Calculated properties

Calculations on WC-type NbN with rev-vdW-DF2 (remark: without LO-TO splitting) yield a highest Γ-point phonon frequency of 537 cm^-1.
Calculations on cubic Ni₂MnGa (Fm3̄m) with DFT (PBEsol) yield an electronic DOS in a window of about ±0.2 eV centered on the Fermi energy of 0.676 states/eV per atom, a Fermi velocity averaged over the Fermi surface of 4.141 10⁵ m/s, a near-EF spin polarization of -30.89 %, a Voigt–Reuss–Hill shear modulus of 44.63 GPa, a VRH Young's modulus of 123.8 GPa and an elastic tensor component C11 of 189.3 GPa. When it is measured, the C11 is 152 GPa (L2_1).
With DFT (PBE), we obtain for orthorhombic YCu₆Al₆ (Immm) an E_f of -0.36 eV per atom.
Calculations on tetragonal MnFePtNi₅ (P4/mmm) with DFT (PBEsol) yield an E_f of -0.11 eV per atom.